Calculated properties

Task: estimate the DFT (r2SCAN) result for CuPt2Mo (P4/mmm, no. 123).
Answer: formation energy -0.3 eV per atom

Task: estimate the DFT-PBEsol result for TaLiNa2S4 (P-42m, no. 111).
Answer: formation energy -1.1 eV per atom

Q: What does hybrid DFT (HSE06) give for SnMnZn (P4/nmm, no. 129) (remark: not the ground state)?
A: The formation energy is 0.0 eV per atom.

Task: estimate the N12 result for TaLi3Se3S (Cm, no. 8).
Answer: formation energy -0.9 eV per atom

Task: estimate the r2SCAN-L result for WPdPt (Cmcm).
Answer: formation energy -0.2 eV per atom

Q: What does r2SCAN+D3(BJ) give for Hf2Au3Rh (P4mm)?
A: The formation energy is -0.7 eV per atom.

Q: What does MACE-MPA-0+D3(BJ) (machine-learned potential) give for Lu2AlInO6 (P21/c)?
A: The formation energy is -3.2 eV per atom.

Q: What does DFT-PBEsol give for Zr2WMo (P4mm)?
A: The formation energy is 0.0 eV per atom.